Simulation summary

| crystal | case | method | remark | Bader charge of the reacting Zn atom at the transition state [e] | Bader charge of the reacting O atom at the transition state [e] | Bader charge of the reacting Hf atom at the transition state [e] | Bader charge of the reacting N atom at the transition state [e] |
|---|---|---|---|---|---|---|---|
| hydroxylated (0001) surface of wurtzite ZnO with 5.6 bridging OH groups per nm² | reaction Hf(NMe2)4 → Hf(NMe2)3* + NMe2* (Hf(NMe2)4 = tetrakis(dimethylamido)hafnium) at a full inhibitor layer of (dimethylamino)trimethylsilane (bound by SiMe3(NMe2) + H* → SiC3H9* + C2H7N; 2.8 per nm²), in-plane cell area 1.44 nm² | r²SCAN+rVV10 | an unconfirmed saddle; the polar slab has an unscreened field | 1.30 | -1.24 | 2.44 | -1.25 |